Computed values

SnHfO₄ (space group P-42₁m) | LDA | mean electron mass 0.40 electron masses
Mg₄Zn₃O₇ (space group Cm), [001] axis strained uniaxially by +3% | LDA | mean electron mass 0.27 electron masses